First-principles data

amorphous SiO₂ after drying, with exposed, strained Si and a free OH coverage of 1.4 per nm², reaction C4H9S* → C4H8 + SH* at a full inhibitor layer of butanethiol (bound by BuSH → C4H9S* + H*; 0.7 per nm²), 1.45 nm² cell by r²SCAN+rVV10 (remark: this method missed its lab check on layers' densities and losses; one patch of a glass that a learned potential made; the slab has a lower form) -> activation energy 2.45 eV, E_rxn, adsorbed final state 0.93 eV, reaction energy to the separated products 1.37 eV, energy cost of desorbing the volatile by-product 0.44 eV
H/Si(001)-(2×1) with ε∥ = +1.5%, reaction Si3H8(g) + H* → SiH3* + Si2H6(g) (exchange with a surface group; the molecule's Si atom gives one of its own H atoms to the leaving group, and takes the surface's) at a surface Si atom, 2.44 nm² cell by ωB97M-V//r²SCAN+rVV10 (remark: not checked against measurements; the saddle covers only part of the step) -> activation energy with respect to the adsorbed reactant 2.06 eV, saddle-point energy relative to the separated reactants 1.44 eV, E_a,rev (from adsorbed products) 2.06 eV, overall barrier height, largest energy difference between any state and a later, higher one, counting desorption 2.06 eV